r2SCAN with semicore states gives an O atom (bonded to 1 In, 1 Ga and 1 Zn at 1.84 to 2.08 Å) (the lower in coupling of 2 such) in underdense amorphous InGaZnO4 of density 5.24 g/cm³ (defect-free, quenched sample 5) (remark: such values missed their lab check; a learned potential made the glass; the sign means little, as η is near 1) a ¹⁷O NMR quadrupolar coupling parameter C_Q of -4.71 MHz.